At the HISS level, Fe substituting for Cu in CuNb2O6 (P-1) (1 in 4) (remark: not the ground state) shows a calculated HOMO-LUMO gap of 0.174 eV, a total spin magnetic moment of the cell of 7 Bohr magnetons and a maximum local spin moment of 4.270 Bohr magnetons. According to DFT-HSE06, ZnIn2VO6 (P1) has a calculated HOMO-LUMO gap of 2.900 eV and a maximum local spin moment of 0.812 Bohr magnetons. At the DFT-PBEsol level, Pd substituting for Sb (6-fold site) in Sb4Te3 (R-3m) (1 in 16) shows a calculated HOMO-LUMO gap of 0.000 eV. According to DFT-PBEsol, a Sn_Ni center in wolframite-type nickel(II) molybdate (P2/c) (1 out of 4) (remark: not the ground state) has a calculated HOMO-LUMO gap of 0.000 eV. At the DFT-r2SCAN level, a La_Ba center in BaCuN (P42/mmc) (1 out of 8) shows a calculated HOMO-LUMO gap of 0.000 eV. At the DFT-HSE06 level, a Na_Sn center in tetragonal rutile tin(IV) oxide (doped with 12.5% sodium) shows a calculated HOMO-LUMO gap of 0.336 eV, a total spin magnetic moment of the cell of 3 Bohr magnetons and a maximum local spin moment of 0.505 Bohr magnetons. According to DFT-HSE06, Mg substituting for Na in NaBiF6 (R-3) (1 in 4) (remark: doubtful: a missing or small moment may come from starting with too little spin, or none) has a calculated HOMO-LUMO gap of 0.000 eV, a total spin magnetic moment of the cell of 0.000 Bohr magnetons and a maximum local spin moment of 0.000 Bohr magnetons. At the r2SCAN-L level, Pb2Sn2Se3Te (Pmmm) shows a calculated HOMO-LUMO gap of 0.000 eV. According to DFT-PBEsol, a Se_Ni center in dinickel orthosilicate (Fd-3m) (1 out of 8) has a calculated HOMO-LUMO gap of 0.042 eV. At the WC level, a Rb_i× center in Rb2NiBr4Cl2 (I4/mmm) (36-atom supercell) shows a calculated HOMO-LUMO gap of 0.000 eV. At the DFT (LDA) level, W substituting for Fe (site 1 of 2) in FeSi2 (Cmce) (12.5% W) shows a calculated HOMO-LUMO gap of 0.219 eV. According to PBE0, FeGe5N6O3 (P1) (intermediate pair) has a calculated HOMO-LUMO gap of 2.160 eV, a total spin magnetic moment of the cell of 8 Bohr magnetons and a maximum local spin moment of 3.779 Bohr magnetons. At the DFT-HSE06 level, a Cd_In center (site 2 of 2) in YSc2In3Te6 (C2/m) (1 out of 9) shows a calculated HOMO-LUMO gap of 0.000 eV. At the DFT (LDA) level, a Bi_Mn center in kieserite-type H2MnSeO5 (1 out of 4) (remark: not the ground state) shows a calculated HOMO-LUMO gap of 0.555 eV. According to DFT-r2SCAN, an As_O center (next to 2 Ti) in orthorhombic barium metatitanate (1 out of 24) has a calculated HOMO-LUMO gap of 0.370 eV. At the DFT-HSE06 level, a Br_O center (site 2 of 4) in mcbirneyite (copper(II) orthovanadate) (1 out of 16) shows a calculated HOMO-LUMO gap of 0.276 eV, a total spin magnetic moment of the cell of 5 Bohr magnetons and a maximum local spin moment of 0.754 Bohr magnetons.